Computed values

Compound; Symmetry; Case; Method; Result
Na4AgAlSn2; C2/m; +1% uniaxial strain along [001]; PBEsol; "lattice constant a 7.814 Å; lattice constant b 9.532 Å; lattice constant c 5.609 Å; density 3.693 g/cm³; mean distance to the nearest neighbour 2.957 Å; shortest distance from Ag to its first shell of neighbours 2.762 Å"
Sb2STe2; P3m1; (0001) biaxial strain, ε = -3.6%; PBE+D3(BJ); "lattice constant a 3.993 Å; lattice constant c 29.84 Å; density 6.417 g/cm³; mean distance to the nearest neighbour 2.888 Å; shortest distance from Te to its first shell of neighbours 2.936 Å; longest distance from Te to its first shell of neighbours 3.138 Å"
intermetallic CoPtPdZn; Pmm2; (100) biaxial strain, ε = -2%; PBE; "lattice constant a 2.837 Å; lattice constant b 3.546 Å; lattice constant c 5.461 Å; density 12.87 g/cm³; mean distance to the nearest neighbour 2.626 Å; shortest distance from Pd to its first shell of neighbours 2.641 Å"
KLaHfTiO6; F-43m; -; r²SCAN; "lattice constant a 7.997 Å; density 6.498 g/cm³; mean distance to the nearest neighbour 2.136 Å; shortest distance from Ti to its first shell of neighbours 1.952 Å; longest distance from Ti to its first shell of neighbours 1.952 Å"